DFT results

HSE06 gives a neutral vacancy on the tin sublattice in Ba3Sn2BiO9 (#164) (30-atom cell) (remark: doubtful: a missing or small moment may come from starting with too little spin, or none) an electronic density of states near the Fermi level (within about 0.4 eV) of 0.323 states/eV per atom.

MS1 predicts that a neutral vacancy on the arsenic sublattice (6-fold site) in ScRh6As4 (#187) (33-atom cell) (remark: doubtful: the average over energy may be far from the value at the Fermi level itself, and can even change the other way) has an electronic density of states near the Fermi level (within about 0.4 eV) of 0.478 states/eV per atom.